Relaxed structures from a DFT study of pyridine adsorbed on bare Ge(111), with adatoms and rest atoms (2×2)

They can include metastable forms and reference structures, such as a clean host or a free molecule. Learned potentials proposed many of the starting structures, and made any amorphous part.

A slab (C5Ge75H17N), relaxed in r2SCAN+rVV10 with the first 36 atoms held:
98
Lattice="13.8561 0 0 -6.928 11.9997 0 0 0 31" pbc="T T F"
H 0.021 0.011 5.003
H 6.934 0.01 5
H 3.463 1.998 5.003
H 10.391 2.024 5.003
H 0.006 4.01 5
H 6.949 4.011 5.003
H 3.463 6.024 5.003
H 10.391 5.998 5.003
H 0.021 8.011 5.003
H 6.934 8.01 5
H -3.465 10.024 5.003
H 3.463 9.998 5.003
Ge 0 0 6.544
Ge 6.928 0 6.544
Ge 3.464 2 6.544
Ge 10.392 2 6.544
Ge 0 4 6.544
Ge 6.928 4 6.544
Ge -3.464 6 6.544
Ge 3.464 6 6.544
Ge 0 8 6.544
Ge 6.928 8 6.544
Ge -3.464 10 6.544
Ge 3.464 10 6.544
Ge 4.619 0 7.36
Ge 11.547 0 7.36
Ge 1.155 2 7.36
Ge 8.083 2 7.36
Ge -2.309 4 7.36
Ge 4.619 4 7.36
Ge 1.155 6 7.36
Ge 8.083 6 7.36
Ge -2.309 8 7.36
Ge 4.619 8 7.36
Ge -5.773 10 7.36
Ge 1.155 10 7.36
Ge 8.051 1.922 9.803
Ge 1.141 2.074 9.797
Ge -2.239 4.025 9.797
Ge 4.64 4.012 9.835
Ge 1.146 5.983 9.784
Ge 8.029 6.074 9.802
Ge -2.31 8.024 9.835
Ge 4.668 8.002 9.787
Ge 8.031 9.933 9.802
Ge 1.134 10.043 9.787
Ge -2.218 11.991 9.801
Ge 4.602 11.97 9.827
Ge 9.227 4.004 10.236
Ge -4.61 11.993 10.234
Ge 2.319 8.015 10.357
Ge 12.686 1.973 10.629
Ge 5.765 2.016 10.727
Ge 2.341 4.03 10.699
Ge -1.144 6.042 10.699
Ge 5.755 6.003 10.749
Ge -4.601 8 10.727
Ge -1.142 9.986 10.747
Ge 5.756 9.999 10.746
Ge 2.318 11.985 10.748
Ge 9.212 4.003 12.63
Ge -4.6 11.98 12.628
Ge 2.312 8.001 12.702
Ge 12.668 1.943 13.107
Ge 5.876 1.846 13.233
Ge 2.386 4.079 13.204
Ge -1.126 6.107 13.204
Ge 9.052 8.011 13.232
Ge 5.791 6.149 13.257
Ge 5.768 9.823 13.253
Ge -1.035 10.094 13.254
Ge 2.16 11.909 13.255
Ge -0.01 3.985 13.702
Ge 3.43 1.883 13.794
Ge 10.26 2.061 13.784
Ge 7.002 4.014 13.764
Ge 10.307 5.912 13.793
Ge -3.489 10.071 13.764
Ge -6.809 11.913 13.773
Ge 3.398 6.234 14.027
Ge 0.235 8.066 14.02
Ge 3.366 9.83 13.983
Ge 6.912 7.993 14.475
Ge 0.002 11.983 14.476
Ge 9.213 4.001 15.225
Ge -4.608 11.977 15.223
N -0.032 3.921 15.74
Ge 2.369 8.104 15.745
H -0.939 2.064 15.83
H 0.875 5.78 15.813
C -0.53 2.875 16.42
C 0.492 4.961 16.411
C -0.516 2.839 17.801
C 0.536 4.987 17.791
H -0.927 1.977 18.309
H 0.969 5.848 18.283
C 0.025 3.909 18.501
H 0.047 3.902 19.583

A slab (C5Ge75H17N), relaxed in r2SCAN+rVV10 with the first 36 atoms held:
98
Lattice="13.8561 0 0 -6.928 11.9997 0 0 0 31" pbc="T T F"
H 0.021 0.011 5.003
H 6.934 0.01 5
H 3.463 1.998 5.003
H 10.391 2.024 5.003
H 0.006 4.01 5
H 6.949 4.011 5.003
H 3.463 6.024 5.003
H 10.391 5.998 5.003
H 0.021 8.011 5.003
H 6.934 8.01 5
H -3.465 10.024 5.003
H 3.463 9.998 5.003
Ge 0 0 6.544
Ge 6.928 0 6.544
Ge 3.464 2 6.544
Ge 10.392 2 6.544
Ge 0 4 6.544
Ge 6.928 4 6.544
Ge -3.464 6 6.544
Ge 3.464 6 6.544
Ge 0 8 6.544
Ge 6.928 8 6.544
Ge -3.464 10 6.544
Ge 3.464 10 6.544
Ge 4.619 0 7.36
Ge 11.547 0 7.36
Ge 1.155 2 7.36
Ge 8.083 2 7.36
Ge -2.309 4 7.36
Ge 4.619 4 7.36
Ge 1.155 6 7.36
Ge 8.083 6 7.36
Ge -2.309 8 7.36
Ge 4.619 8 7.36
Ge -5.773 10 7.36
Ge 1.155 10 7.36
Ge 8.05 1.922 9.802
Ge 1.141 2.074 9.797
Ge -2.239 4.026 9.797
Ge 4.639 4.012 9.835
Ge 1.145 5.984 9.784
Ge 8.029 6.074 9.801
Ge -2.31 8.024 9.834
Ge 4.667 8.003 9.787
Ge 8.031 9.933 9.803
Ge 1.132 10.043 9.787
Ge -2.218 11.991 9.802
Ge 4.601 11.97 9.827
Ge 9.227 4.003 10.235
Ge -4.611 11.993 10.236
Ge 2.318 8.015 10.357
Ge 12.686 1.973 10.628
Ge 5.764 2.016 10.727
Ge 2.34 4.03 10.7
Ge -1.145 6.043 10.698
Ge 5.755 6.003 10.748
Ge -4.601 8 10.727
Ge -1.143 9.985 10.749
Ge 5.756 10 10.748
Ge 2.318 11.984 10.746
Ge 9.209 4.006 12.628
Ge -4.604 11.981 12.63
Ge 2.308 8.002 12.702
Ge 12.667 1.942 13.106
Ge 5.875 1.846 13.232
Ge 2.386 4.079 13.205
Ge -1.126 6.106 13.203
Ge 9.052 8.012 13.233
Ge 5.793 6.15 13.255
Ge 5.768 9.825 13.255
Ge -1.035 10.091 13.256
Ge 2.158 11.907 13.253
Ge -0.01 3.984 13.702
Ge 3.429 1.882 13.794
Ge 10.256 2.06 13.773
Ge 7 4.014 13.764
Ge 10.307 5.912 13.793
Ge -3.49 10.072 13.763
Ge -6.811 11.916 13.782
Ge 3.401 6.236 14.023
Ge 0.234 8.061 14.026
Ge 3.366 9.83 13.983
Ge 6.912 7.993 14.476
Ge 0.001 11.983 14.475
Ge 9.212 3.999 15.223
Ge -4.607 11.979 15.225
N -0.06 3.932 15.74
Ge 2.368 8.104 15.745
H -1.177 2.192 15.825
H 1.057 5.673 15.817
C -0.698 2.963 16.417
C 0.555 4.919 16.413
C -0.741 2.956 17.798
C 0.549 4.97 17.793
H 12.589 2.157 18.304
H 1.058 5.787 18.287
C -0.11 3.974 18.5
H -0.132 3.99 19.583

A slab (C5Ge75H17N), relaxed in r2SCAN+rVV10 with the first 36 atoms held:
98
Lattice="13.8561 0 0 -6.928 11.9997 0 0 0 31" pbc="T T F"
H 0.021 0.011 5.003
H 6.934 0.01 5
H 3.463 1.998 5.003
H 10.391 2.024 5.003
H 0.006 4.01 5
H 6.949 4.011 5.003
H 3.463 6.024 5.003
H 10.391 5.998 5.003
H 0.021 8.011 5.003
H 6.934 8.01 5
H -3.465 10.024 5.003
H 3.463 9.998 5.003
Ge 0 0 6.544
Ge 6.928 0 6.544
Ge 3.464 2 6.544
Ge 10.392 2 6.544
Ge 0 4 6.544
Ge 6.928 4 6.544
Ge -3.464 6 6.544
Ge 3.464 6 6.544
Ge 0 8 6.544
Ge 6.928 8 6.544
Ge -3.464 10 6.544
Ge 3.464 10 6.544
Ge 4.619 0 7.36
Ge 11.547 0 7.36
Ge 1.155 2 7.36
Ge 8.083 2 7.36
Ge -2.309 4 7.36
Ge 4.619 4 7.36
Ge 1.155 6 7.36
Ge 8.083 6 7.36
Ge -2.309 8 7.36
Ge 4.619 8 7.36
Ge -5.773 10 7.36
Ge 1.155 10 7.36
Ge 4.667 0.006 9.787
Ge 8.03 1.933 9.802
Ge 1.146 2.024 9.783
Ge -2.238 3.983 9.797
Ge 4.64 3.997 9.834
Ge 1.141 5.934 9.796
Ge 8.052 6.086 9.803
Ge -2.327 8.039 9.827
Ge 4.71 8.017 9.802
Ge 8.06 9.964 9.788
Ge 1.103 10.074 9.803
Ge 4.618 11.984 9.835
Ge 9.228 4 10.236
Ge 2.317 8.01 10.236
Ge -4.61 11.99 10.357
Ge -1.171 6.035 10.629
Ge 9.256 0.005 10.728
Ge 5.755 2.003 10.748
Ge 12.711 1.964 10.698
Ge 2.34 3.977 10.698
Ge 5.766 5.991 10.726
Ge -4.61 8.022 10.748
Ge -1.171 10.006 10.748
Ge 5.786 10.021 10.749
Ge 9.212 4.027 12.629
Ge 2.322 8.053 12.629
Ge 2.309 0.019 12.702
Ge -1.184 6.07 13.105
Ge 9.053 0.01 13.234
Ge 12.729 1.905 13.202
Ge 2.387 3.94 13.202
Ge 5.87 6.165 13.232
Ge 5.796 1.863 13.255
Ge 9.086 8.11 13.255
Ge 5.895 9.919 13.257
Ge -1.165 10.19 13.255
Ge -0.009 4.024 13.701
Ge 10.305 2.107 13.788
Ge 7.002 3.997 13.763
Ge 10.263 5.958 13.784
Ge 3.424 6.135 13.785
Ge 0.116 8.096 13.781
Ge 3.441 9.945 13.769
Ge 3.405 1.779 14.023
Ge -3.566 10.184 13.983
Ge -6.693 11.944 14.025
Ge 6.912 0.015 14.476
Ge 6.928 8.022 14.475
Ge 9.214 4.01 15.224
Ge 2.32 8.029 15.224
N -0.049 4.084 15.739
Ge -4.559 11.91 15.746
H 0.99 2.295 15.816
H -1.087 5.872 15.824
C 0.532 3.076 16.412
C -0.634 5.086 16.416
C 0.545 3.038 17.792
C -0.655 5.107 17.797
H 1.026 2.204 18.286
H -1.137 5.933 18.303
C -0.058 4.07 18.499
H -0.063 4.065 19.582

A slab (C5Ge75H17N), relaxed in r2SCAN+rVV10 with the first 36 atoms held:
98
Lattice="13.8561 0 0 -6.928 11.9997 0 0 0 31" pbc="T T F"
H 0.021 0.011 5.003
H 6.934 0.01 5
H 3.463 1.998 5.003
H 10.391 2.024 5.003
H 0.006 4.01 5
H 6.949 4.011 5.003
H 3.463 6.024 5.003
H 10.391 5.998 5.003
H 0.021 8.011 5.003
H 6.934 8.01 5
H -3.465 10.024 5.003
H 3.463 9.998 5.003
Ge 0 0 6.544
Ge 6.928 0 6.544
Ge 3.464 2 6.544
Ge 10.392 2 6.544
Ge 0 4 6.544
Ge 6.928 4 6.544
Ge -3.464 6 6.544
Ge 3.464 6 6.544
Ge 0 8 6.544
Ge 6.928 8 6.544
Ge -3.464 10 6.544
Ge 3.464 10 6.544
Ge 4.619 0 7.36
Ge 11.547 0 7.36
Ge 1.155 2 7.36
Ge 8.083 2 7.36
Ge -2.309 4 7.36
Ge 4.619 4 7.36
Ge 1.155 6 7.36
Ge 8.083 6 7.36
Ge -2.309 8 7.36
Ge 4.619 8 7.36
Ge -5.773 10 7.36
Ge 1.155 10 7.36
Ge 4.692 0.004 9.792
Ge 11.553 0.005 9.84
Ge 8.045 1.934 9.796
Ge 1.116 2.077 9.788
Ge -2.227 4.001 9.799
Ge 4.621 4.003 9.839
Ge 1.12 5.932 9.798
Ge 8.047 6.074 9.794
Ge -2.306 8.005 9.838
Ge 4.701 8.005 9.796
Ge 8.05 9.942 9.792
Ge 1.118 10.073 9.794
Ge 2.304 0.014 10.24
Ge 9.238 4.002 10.237
Ge 2.311 8.002 10.237
Ge 9.259 0.002 10.728
Ge 5.765 2.014 10.727
Ge 12.7 1.986 10.738
Ge 2.33 3.999 10.738
Ge -1.161 6.018 10.729
Ge 5.768 5.987 10.727
Ge -4.601 8.003 10.726
Ge -1.159 9.991 10.725
Ge 5.772 10.018 10.728
Ge 2.318 0.024 12.606
Ge 9.259 4.02 12.624
Ge 2.318 8.012 12.624
Ge 9.081 0.009 13.23
Ge 5.867 1.864 13.229
Ge -1.057 2.135 13.247
Ge 2.157 3.997 13.246
Ge -1.059 5.862 13.231
Ge 5.863 6.146 13.229
Ge 9.084 8.018 13.223
Ge 5.868 9.865 13.229
Ge -1.075 10.147 13.222
Ge -3.518 10.112 13.735
Ge 3.426 1.898 13.788
Ge 10.351 2.095 13.77
Ge 7.041 4.003 13.766
Ge 10.353 5.929 13.774
Ge 3.418 6.093 13.769
Ge 0.105 8.008 13.769
Ge 3.425 9.92 13.772
Ge -6.796 11.99 13.786
Ge 6.934 0 14.471
Ge 0.006 4.005 14.488
Ge 6.936 8.001 14.471
Ge 9.241 4.001 15.202
Ge 2.32 8.006 15.202
Ge -4.565 11.928 15.247
H -1.878 7.07 16.933
H 9.476 7.15 17.087
C -2.398 8.012 17.068
H -0.609 9.225 17.094
C -3.785 8.052 17.15
C -1.69 9.205 17.154
C -4.407 9.285 17.284
H 8.366 9.357 17.313
N -3.734 10.439 17.335
C -2.4 10.39 17.287
H -1.881 11.344 17.318

A slab (C5Ge75H17N), relaxed in r2SCAN+rVV10 with the first 36 atoms held:
98
Lattice="13.8561 0 0 -6.928 11.9997 0 0 0 31" pbc="T T F"
H 0.021 0.011 5.003
H 6.934 0.01 5
H 3.463 1.998 5.003
H 10.391 2.024 5.003
H 0.006 4.01 5
H 6.949 4.011 5.003
H 3.463 6.024 5.003
H 10.391 5.998 5.003
H 0.021 8.011 5.003
H 6.934 8.01 5
H -3.465 10.024 5.003
H 3.463 9.998 5.003
Ge 0 0 6.544
Ge 6.928 0 6.544
Ge 3.464 2 6.544
Ge 10.392 2 6.544
Ge 0 4 6.544
Ge 6.928 4 6.544
Ge -3.464 6 6.544
Ge 3.464 6 6.544
Ge 0 8 6.544
Ge 6.928 8 6.544
Ge -3.464 10 6.544
Ge 3.464 10 6.544
Ge 4.619 0 7.36
Ge 11.547 0 7.36
Ge 1.155 2 7.36
Ge 8.083 2 7.36
Ge -2.309 4 7.36
Ge 4.619 4 7.36
Ge 1.155 6 7.36
Ge 8.083 6 7.36
Ge -2.309 8 7.36
Ge 4.619 8 7.36
Ge -5.773 10 7.36
Ge 1.155 10 7.36
Ge 4.676 0.009 9.807
Ge 11.552 0.006 9.836
Ge 8.036 1.937 9.801
Ge 1.139 2.034 9.804
Ge -2.227 4.007 9.788
Ge 4.621 4.006 9.833
Ge 1.111 5.947 9.78
Ge 8.036 6.06 9.778
Ge -2.302 8.014 9.829
Ge 4.703 8.02 9.802
Ge 8.057 9.965 9.803
Ge 1.117 10.078 9.793
Ge 9.239 4.002 10.226
Ge 2.308 8.008 10.231
Ge -4.604 11.992 10.424
Ge 9.261 0.007 10.725
Ge 5.754 2.019 10.747
Ge 12.701 1.995 10.701
Ge 2.316 4.013 10.672
Ge -1.163 6.023 10.714
Ge 5.763 5.994 10.721
Ge -4.611 7.989 10.659
Ge -1.157 10 10.727
Ge 5.78 10.033 10.752
Ge 9.255 3.971 12.611
Ge 2.364 8.037 12.617
Ge -4.594 11.997 12.837
Ge 2.156 4.073 13.142
Ge 9.094 7.929 13.119
Ge 9.078 0.009 13.225
Ge -1.072 2.149 13.186
Ge -1.051 5.869 13.211
Ge 5.874 6.144 13.221
Ge -1.048 10.107 13.228
Ge 5.856 1.886 13.267
Ge 5.872 9.884 13.27
Ge 10.363 5.888 13.74
Ge -3.484 9.958 13.693
Ge 3.392 2.033 13.766
Ge 10.356 2.082 13.759
Ge 7.058 4.011 13.774
Ge 3.435 6.114 13.752
Ge 0.141 7.993 13.76
Ge 3.426 9.931 13.789
Ge 0.087 0.056 13.857
Ge 0.029 4 14.417
Ge 6.981 7.988 14.438
Ge 0.008 11.992 14.476
Ge 9.264 4.012 15.195
Ge 2.316 7.994 15.201
H -5.214 10.056 15.541
Ge 1.822 1.036 15.594
C -4.157 10.236 15.76
N -3.912 11.595 16.094
H -3.878 8.213 16.51
C -3.502 9.228 16.566
C -2.768 11.878 16.77
H 4.396 0.933 16.873
C -2.404 9.555 17.295
C -1.983 10.913 17.333
H -1.077 11.206 17.843
H -1.862 8.802 17.852
